DFT results

Compound & System & Theory & Remark & Result \\
\hline
gaseous Ga(OEt) & name: ethoxogallium & CCSD(T)//ωB97X-D3(BJ) & not checked against measurements & vertical IE 9.31 eV; adiabatic IP 9.03 eV \\
gaseous Ta(NtBu)(NH2)3 & name: triamido(tert-butylimido)tantalum & r2SCAN-D4//ωB97X-D3(BJ) & not checked against measurements & vertical IE 7.99 eV; adiabatic IP 7.35 eV \\
gaseous CuCp(NMe3) & name: (cyclopentadienyl)(trimethylamine)copper & B2GP-PLYP-D3(BJ)//ωB97X-D3(BJ) & not checked against measurements; the double hybrid and the other functionals disagree & vertical IE 7.60 eV \\
gaseous BH2(tBu) & name: (tert-butyl)borane & PBE0-D3(BJ)//ωB97X-D3(BJ) & - & vertical IE 10.10 eV \\
gaseous GeHCl2 & name: dichlorogermyl radical & CCSD(T)//ωB97X-D3(BJ) & not checked against measurements & vertical IE 9.24 eV; adiabatic IP 8.15 eV; vertical electron affinity (VEA) 2.20 eV; adiabatic electron affinity E$_{ea}$ 3.03 eV; anion vertical electron detachment energy (VEDE) 3.69 eV \\
gaseous HfCl(NH2) & name: amidochlorohafnium & B2GP-PLYP-D3(BJ)//ωB97X-D3(BJ) & not checked against measurements; the spin-orbit correction may lower a closed shell slightly too much & vertical IE 7.24 eV; adiabatic IP 6.87 eV; vertical electron affinity (VEA) 0.55 eV; adiabatic electron affinity E$_{ea}$ 0.69 eV \\
gaseous SnH(OH)3 & name: hydridotrihydroxotin & CCSD(T)//ωB97X-D3(BJ) & not checked against measurements & vertical IE 11.44 eV; adiabatic IP 10.54 eV; adiabatic electron affinity E$_{ea}$ 0.56 eV; anion vertical electron detachment energy (VEDE) 2.08 eV \\
gaseous TiCl3(OAc) & name: (acetato)trichlorotitanium & PBE0-D3(BJ)//ωB97X-D3(BJ) & not checked against measurements & vertical IE 10.83 eV; adiabatic IP 10.04 eV; vertical electron affinity (VEA) 2.11 eV; adiabatic electron affinity E$_{ea}$ 2.62 eV; anion vertical electron detachment energy (VEDE) 3.08 eV \\
gaseous Si3Cl8 & name: octachlorotrisilane & PBE0-D3(BJ)//ωB97X-D3(BJ) & - & vertical IE 9.68 eV; adiabatic IP 9.21 eV \\
gaseous GeH2(CO) & name: carbonyldihydridogermanium & CCSD(T)//ωB97X-D3(BJ) & not checked against measurements & vertical IE 9.06 eV; adiabatic IP 8.52 eV; adiabatic electron affinity E$_{ea}$ 0.56 eV; anion vertical electron detachment energy (VEDE) 1.18 eV \\
gaseous RuF(CO)4 & name: tetracarbonylfluororuthenium & ωB97M-V//ωB97X-D3(BJ) & not checked against measurements & vertical IE 7.88 eV; adiabatic IP 7.46 eV; vertical electron affinity (VEA) 1.86 eV; adiabatic electron affinity E$_{ea}$ 2.49 eV; anion vertical electron detachment energy (VEDE) 3.55 eV \\
gaseous GeCl4(NH3) & name: amminetetrachlorogermanium & PBE0-D3(BJ)//ωB97X-D3(BJ) & not checked against measurements & vertical IE 10.48 eV; vertical electron affinity (VEA) 0.74 eV; AEA to a weakly bound anionic complex of fragments 2.06 eV; vertical electron detachment energy of the weakly bound anionic fragment complex 3.68 eV \\